Calculated properties

compound; space group; functional; single-crystal elastic constant C33 [GPa]; single-crystal elastic constant C44 [GPa]; Hill-averaged Poisson ratio; isotropic aggregate VP [km s⁻¹]; polycrystalline transverse sound velocity [km s⁻¹]; elastic-constant Debye temperature TD [K]
HfW2SiC4; P3m1; GGA-PBEsol; 266.6; 44.22; 0.395; 5.276; 2.199; 316.1
MgY2GeO6; R-3; GGA-PBEsol; 240.4; 51.80; 0.300; 6.274; 3.351; 502.1
Nb2Ni; I4/mcm; HSE06; 347.4; 69.20; 0.369; 5.738; 2.612; 352.2
Ta3RuN4; P-3m1; GGA-PBEsol; 769.2; 194.6; 0.274; 6.513; 3.635; 552.0